According to PET-OMat-S (machine-learned potential), GaInAlN3 in No. 99 (remark: without LO-TO splitting) has a highest phonon wavenumber at q = 0 (without LO–TO splitting) of 733 cm^-1.
At the LDA level, GeC (germanium carbide) in No. 194 (at 1.5 GPa) (remark: without LO-TO splitting) shows a highest phonon wavenumber at q = 0 (without LO–TO splitting) of 902 cm^-1.
According to PBEsol, half-Heusler TiCoAs in No. 216 (+3% [001]/[110] shear strain) (remark: without LO-TO splitting) has a highest phonon wavenumber at q = 0 (without LO–TO splitting) of 301 cm^-1.
At the MACE-MPA-0 (machine-learned potential) level, Hf2NbO6 in No. 164 (remark: without LO-TO splitting) shows a highest phonon wavenumber at q = 0 (without LO–TO splitting) of 595 cm^-1.